DFT results

With r²SCAN, we obtain for SrMg2Ag4 (I4/mmm) a CIE 1976 lightness of 90, a CIE 1976 a* coordinate of 0.00, a yellowness (b*) of 7 and a chroma (C*$_{ab}$) of 7.

Calculations on Zr$_{2}$IrPt intermetallic (Pmc2$_{1}$) with r²SCAN yield a CIE 1976 lightness of 76, a CIE 1976 a* coordinate of -1, a yellowness (b*) of -2 and a chroma (C*$_{ab}$) of 2.

Calculations on TaCoRuIr intermetallic (Pmmm) with r²SCAN yield a CIE 1976 lightness of 81, a CIE 1976 a* coordinate of -1, a yellowness (b*) of -1 and a chroma (C*$_{ab}$) of 2.

With r²SCAN, we obtain for TiNiRuIr intermetallic (Pmmm) a CIE 1976 lightness of 85, a CIE 1976 a* coordinate of -2, a yellowness (b*) of -1 and a chroma (C*$_{ab}$) of 3.

With r2SCAN+rVV10, we obtain for CoTe2 (P63mc) a CIE 1976 lightness of 75, a CIE 1976 a* coordinate of -5, a yellowness (b*) of 5 and a chroma (C*$_{ab}$) of 7.

With r²SCAN, we obtain for lanthanum rhodium phosphide (LaRh$_{3}$P) (I4mm) a CIE 1976 lightness of 78, a CIE 1976 a* coordinate of -1, a yellowness (b*) of -1 and a chroma (C*$_{ab}$) of 1.

With r²SCAN, we obtain for Ca$_{6}$In$_{5}$Bi intermetallic (Cmmm) a CIE 1976 lightness of 81, a CIE 1976 a* coordinate of 5, a yellowness (b*) of 4 and a chroma (C*$_{ab}$) of 6.

Calculations on YRhCuAu intermetallic (Pmmm) with r²SCAN yield a CIE 1976 lightness of 81, a CIE 1976 a* coordinate of 0.00, a yellowness (b*) of 1 and a chroma (C*$_{ab}$) of 1.

Calculations on vanadium chromium carbide (VCrC) (P3m1) with r²SCAN yield a CIE 1976 lightness of 81, a CIE 1976 a* coordinate of -1, a yellowness (b*) of 2 and a chroma (C*$_{ab}$) of 2.

With r²SCAN, we obtain for LaCuAsO (P4/nmm) a CIE 1976 lightness of 59, a CIE 1976 a* coordinate of -3, a yellowness (b*) of -3 and a chroma (C*$_{ab}$) of 5.

With r2SCAN+rVV10, we obtain for La$_{4}$P$_{2}$Te (R$\bar{3}$m) a CIE 1976 lightness of 57, a CIE 1976 a* coordinate of -1, a yellowness (b*) of -7 and a chroma (C*$_{ab}$) of 7.

Calculations on Ag$_{6}$AuSn intermetallic (P$\bar{6}$m2) with r²SCAN yield a CIE 1976 lightness of 90, a CIE 1976 a* coordinate of -1, a yellowness (b*) of 5 and a chroma (C*$_{ab}$) of 5.

Calculations on dysprosium rhodium germanide (Dy$_{2}$Rh$_{3}$Ge$_{5}$) (Ibam) with r²SCAN yield a CIE 1976 lightness of 72, a CIE 1976 a* coordinate of 0.00, a yellowness (b*) of 1 and a chroma (C*$_{ab}$) of 1.

With r²SCAN, we obtain for BaLa5 (P4/mmm) a CIE 1976 lightness of 85, a CIE 1976 a* coordinate of 1, a yellowness (b*) of -1 and a chroma (C*$_{ab}$) of 2.

Calculations on Ag$_{2}$Au$_{9}$Al$_{4}$ intermetallic (P$\bar{3}$m1) with r²SCAN yield a CIE 1976 lightness of 90, a CIE 1976 a* coordinate of -3, a yellowness (b*) of 10 and a chroma (C*$_{ab}$) of 11.

Calculations on La$_{2}$RuAg intermetallic (P2/m) with r²SCAN yield a CIE 1976 lightness of 80, a CIE 1976 a* coordinate of 1, a yellowness (b*) of 3 and a chroma (C*$_{ab}$) of 3.

With r²SCAN, we obtain for BaSrAu$_{4}$ intermetallic (P6/mmm) a CIE 1976 lightness of 74, a CIE 1976 a* coordinate of -6, a yellowness (b*) of 10 and a chroma (C*$_{ab}$) of 12.

Calculations on MnRhZn$_{2}$ intermetallic (I4/mmm) with r²SCAN yield a CIE 1976 lightness of 79, a CIE 1976 a* coordinate of -7, a yellowness (b*) of 1 and a chroma (C*$_{ab}$) of 7.

Calculations on beta-MgPd3 (Pm-3m) with r²SCAN yield a CIE 1976 lightness of 81, a CIE 1976 a* coordinate of 0.00, a yellowness (b*) of -1 and a chroma (C*$_{ab}$) of 1.

Calculations on Ca$_{4}$PdAgAu$_{2}$ intermetallic (R$\bar{3}$m) with r²SCAN yield a CIE 1976 lightness of 83, a CIE 1976 a* coordinate of -1, a yellowness (b*) of 10 and a chroma (C*$_{ab}$) of 10.

With r²SCAN, we obtain for nickel gallium boride (Ni$_{5}$GaB$_{2}$) (Immm) a CIE 1976 lightness of 78, a CIE 1976 a* coordinate of 2, a yellowness (b*) of 5 and a chroma (C*$_{ab}$) of 5.

Calculations on CaAu$_{2}$Ga$_{6}$ intermetallic (P4/mmm) with r²SCAN yield a CIE 1976 lightness of 92, a CIE 1976 a* coordinate of 0.00, a yellowness (b*) of 1 and a chroma (C*$_{ab}$) of 1.

Calculations on Mg$_{4}$Ir$_{2}$Au intermetallic (I4/mmm) with r²SCAN yield a CIE 1976 lightness of 77, a CIE 1976 a* coordinate of 1, a yellowness (b*) of 0.00 and a chroma (C*$_{ab}$) of 1.

With r²SCAN, we obtain for Ca$_{2}$Ga$_{3}$Al$_{5}$ intermetallic (Ibam) a CIE 1976 lightness of 82, a CIE 1976 a* coordinate of -1, a yellowness (b*) of -3 and a chroma (C*$_{ab}$) of 3.